Calculated properties

- Tm2Cd4Zn3 (C2/m, no. 12): r2SCAN average volume per atom 20 Å3/atom
- TaWTe4 (P-6m2, no. 187): rev-vdW-DF2 average volume per atom 26 Å3/atom
- Li4BaZn4 (P-3m1, no. 164): PBEsol average volume per atom 19 Å3/atom
- AgSbP2S6 (P2_1, no. 4): r2SCAN average volume per atom 23 Å3/atom
- LuZnGaC2 (P3m1, no. 156): r2SCAN+D4 average volume per atom 12 Å3/atom
- ZrI (P4/nmm): r2SCAN+rVV10 average volume per atom 31 Å3/atom
- LiZnGa (Cmcm, no. 63): r2SCAN average volume per atom 15 Å3/atom
- Cs2Hf(BO3)2 (R-3m, no. 166): r2SCAN+rVV10 average volume per atom 15 Å3/atom
- Rb2RhInH6 (Fm-3m): r2SCAN average volume per atom 15 Å3/atom
- ordered Cs2TeSe1.5S0.5 (Pc, no. 7): r2SCAN+rVV10 average volume per atom 38 Å3/atom
- LuFe2B2 (I4/mmm, no. 139): r2SCAN average volume per atom 11 Å3/atom
- FeAsF6 (R3): r2SCAN+U average volume per atom 14 Å3/atom